Q: What does PBEsol at r2SCAN's lattice give for O on F's site next to a vacancy of F in CaF2 (Fm-3m) (charge 0, C2v symmetry)?
A: The mean distance from O to 4 Ca neighbours (for the defect's O) is 2.235 Å.